Calculations on Rh2ZnSn4 [R-3m] with r²SCAN yield an a-axis length of 4.335 angstrom and a lattice constant c of 26.84 angstrom.
Calculations on a zinc-on-palladium substitution (Zn_{Pd}) (site 1 of 2) in Pd3Au12In [P4/mmm] (substitution level 1/6) with r²SCAN yield an a-axis length of 4.111 angstrom, a lattice constant c of 16.26 angstrom, an avg. dopant–NN distance (12 neighbors) of 2.862 angstrom and a ΔV/V (per-atom volumes) of -0.099 %.
With GGA-PBEsol, we obtain for a (100) film of TaSiP (about 8 Å thick (on the ordered crystal's own axes)) an a-axis length of 3.400 angstrom, a b-axis lattice constant of 7.688 angstrom, an average nearest-neighbor distance of 2.493 angstrom and a distance between the outermost atomic planes of 7.005 angstrom.
Calculations on a tantalum-on-zirconium substitution (Ta_{Zr}) in Zr2Co3Si4 [P21/c] (substitution level 1/8) with GGA-PBEsol yield an a-axis length of 7.252 angstrom, a b-axis lattice constant of 6.727 angstrom, a lattice constant c of 5.144 angstrom, an avg. dopant–NN distance (18 neighbors) of 2.938 angstrom and a ΔV/V (per-atom volumes) of -0.862 %.
Calculations on a palladium-on-germanium substitution (Pd_{Ge}) (4-fold site) in Al6Ge5 [R-3c] (substitution level 1/20) with r²SCAN yield an a-axis length of 11.50 angstrom, a lattice constant c of 11.49 angstrom, an avg. dopant–NN distance (4 neighbors) of 2.491 angstrom and a ΔV/V (per-atom volumes) of -0.747 %.
With r²SCAN, we obtain for Ir8Rh2Co [C2/m] an a-axis length of 13.74 angstrom, a b-axis lattice constant of 3.815 angstrom, a lattice constant c of 6.026 angstrom, a calculated density of 19.63 g/cc, an average nearest-neighbor distance of 2.673 angstrom and an angle β between the conventional lattice vectors a and c of 105.2 °.
With r²SCAN, we obtain for As substituting for S (4-fold site) in a sheet of HRhS2 (1 in 16) an a-axis length of 3.557 angstrom, a b-axis lattice constant of 4.636 angstrom, a distance between the outermost atomic planes of 6.270 angstrom, an avg. dopant–NN distance (4 neighbors) of 2.404 angstrom and a relative variation of the area per atom of 0.352 %.
Calculations on a tin-on-germanium substitution (Sn_{Ge}) (5-fold site) in URh2Ge2 [Cmme] (substitution level 1/12) with GGA-PBEsol (remark: not the ground state) yield an a-axis length of 5.872 angstrom, a b-axis lattice constant of 5.876 angstrom, a lattice constant c of 10.05 angstrom, an avg. dopant–NN distance (5 neighbors) of 2.584 angstrom and a ΔV/V (per-atom volumes) of 1.704 %.